Cs2GeI6 in Fm-3m, No. 225, -3.6% [110] uniaxial strain
functional: PW91
energy difference ΔE with respect to the unstrained lattice: 1.506 meV atom⁻¹
applied uniaxial stress (σ > 0 for tension): -0.277 GPa

Na6BiSbO8 in P2, -3% biaxial strain in the (100) plane
functional: GGA-PBEsol
energy difference ΔE with respect to the unstrained lattice: 11.03 meV atom⁻¹
mean in-plane stress (negative in compression): -4.627 GPa

InAlP2 in P-4m2, +1.6% biaxial strain in the (001) plane
functional: GFN1-xTB (tight binding)
energy difference ΔE with respect to the unstrained lattice: 3.118 meV atom⁻¹
mean in-plane stress (negative in compression): 1.289 GPa

HfCl4 in P2/c, No. 13, +1% [100] uniaxial strain
functional: PBE+D3(BJ)
energy difference ΔE with respect to the unstrained lattice: 0.017 meV atom⁻¹
applied uniaxial stress (σ > 0 for tension): 0.117 GPa

beta-Sn3N4, -1% [0001] uniaxial strain
functional: GGA-PBE
energy difference ΔE with respect to the unstrained lattice: 1.164 meV atom⁻¹
applied uniaxial stress (σ > 0 for tension): -2.164 GPa

Ta2NbCrN4 in P3m1, No. 156, -1.5% (11-20) biaxial strain
functional: SevenNet-0 (machine-learned potential)
remark: doubtful: it relaxed to a cell whose proportions differ from the given one's by over 8%
energy difference ΔE with respect to the unstrained lattice: 3.725 meV atom⁻¹
mean in-plane stress (negative in compression): -3.109 GPa

PtSnS in P2_13, No. 198, under +3.38% shear between [110] and [001]
functional: GGA-PBEsol
energy difference ΔE with respect to the unstrained lattice: 3.862 meV atom⁻¹
shear stress component: 1.929 GPa

In4N3Cl3 in Cm, No. 8, +1% (001) biaxial strain
functional: GGA-PBE
remark: doubtful: the cell may not be fully relaxed
energy difference ΔE with respect to the unstrained lattice: 1.118 meV atom⁻¹
mean in-plane stress (negative in compression): 0.467 GPa

BeGeCTe in I2_12_12_1, No. 24, under biaxial strain of +3% in the (010) plane, other dimensions fixed
functional: PET-MAD-S 1.6 (machine-learned potential)
energy difference ΔE with respect to the unstrained lattice: 18.49 meV atom⁻¹
mean in-plane stress (negative in compression): 5.540 GPa

GeSiN2O in Cm, -2.4% biaxial strain in the (001) plane
functional: GGA-PBEsol
energy difference ΔE with respect to the unstrained lattice: 13.00 meV atom⁻¹
mean in-plane stress (negative in compression): -6.822 GPa

ordered CoGe0.25Si0.75 in R3, No. 146, under biaxial strain of +3% in the (0001) plane, other dimensions fixed
functional: GFN1-xTB (tight binding)
energy difference ΔE with respect to the unstrained lattice: 24.66 meV atom⁻¹
mean in-plane stress (negative in compression): 10.33 GPa

Ga4Al2P5As in Cm, No. 8, under biaxial strain of +2% in the (001) plane, other dimensions fixed
functional: PET-MAD-S 1.6 (machine-learned potential)
energy difference ΔE with respect to the unstrained lattice: 9.012 meV atom⁻¹
mean in-plane stress (negative in compression): 3.360 GPa

ordered Ba0.5Ca0.5Cd2Sb2 in P2/m, No. 10, +4.5% [010] uniaxial strain
functional: PET-OMat-S (machine-learned potential)
energy difference ΔE with respect to the unstrained lattice: 9.413 meV atom⁻¹
applied uniaxial stress (σ > 0 for tension): 2.108 GPa

3R-MoSSe in R3m, No. 160, under uniaxial strain of +3% in the [11-20] direction, other dimensions fixed
functional: SevenNet-l3i5+D3(BJ) (machine-learned potential)
energy difference ΔE with respect to the unstrained lattice: 7.926 meV atom⁻¹
applied uniaxial stress (σ > 0 for tension): 4.485 GPa

Si2GeSn in P-4m2, -1.5% biaxial strain in the (001) plane
functional: GFN1-xTB (tight binding)
energy difference ΔE with respect to the unstrained lattice: 3.049 meV atom⁻¹
mean in-plane stress (negative in compression): -1.232 GPa

Hg3S2Te in C2, No. 5, +2.4% (100) biaxial strain
functional: PBE+D3(BJ)
energy difference ΔE with respect to the unstrained lattice: 3.894 meV atom⁻¹
mean in-plane stress (negative in compression): 0.921 GPa

cubic perovskite CsPbBr3, -1.5% (111) biaxial strain
functional: GGA-PBEsol
energy difference ΔE with respect to the unstrained lattice: 1.150 meV atom⁻¹
mean in-plane stress (negative in compression): -0.292 GPa

V2MnCoAs2 in R3m, No. 160, under biaxial strain of -4.5% in the (11-20) plane, other dimensions fixed
functional: GGA-PBE
energy difference ΔE with respect to the unstrained lattice: 84.93 meV atom⁻¹
mean in-plane stress (negative in compression): -24.07 GPa

ordered GaTe0.5Se0.5 in P6_3mc, No. 186, -3% (0001) biaxial strain
functional: PBE+D3(BJ)
energy difference ΔE with respect to the unstrained lattice: 16.05 meV atom⁻¹
mean in-plane stress (negative in compression): -3.224 GPa

LaLuO3 in P3m1, +0.75% uniaxial strain along [11-20]
functional: GGA-PBE
energy difference ΔE with respect to the unstrained lattice: -0.066 meV atom⁻¹
applied uniaxial stress (σ > 0 for tension): -0.105 GPa

ordered Hf0.25Zr0.75O2 in P-4m2, No. 115, +1.5% (001) biaxial strain
functional: PET-OMat-S (machine-learned potential)
energy difference ΔE with respect to the unstrained lattice: 8.478 meV atom⁻¹
mean in-plane stress (negative in compression): 7.673 GPa

Sr2TiSnO6 in Fm-3m, -0.8% uniaxial strain along [110]
functional: PET-OMat-S (machine-learned potential)
energy difference ΔE with respect to the unstrained lattice: 0.588 meV atom⁻¹
applied uniaxial stress (σ > 0 for tension): -1.808 GPa

rock salt InN in Fm-3m, No. 225, +1.5% [001] uniaxial strain
functional: r²SCAN
energy difference ΔE with respect to the unstrained lattice: 1.657 meV atom⁻¹
applied uniaxial stress (σ > 0 for tension): 2.916 GPa

ordered In0.5Al0.5Sb in P-4m2, No. 115, +1% [100] uniaxial strain
functional: GGA-PBE
energy difference ΔE with respect to the unstrained lattice: 0.530 meV atom⁻¹
applied uniaxial stress (σ > 0 for tension): 0.630 GPa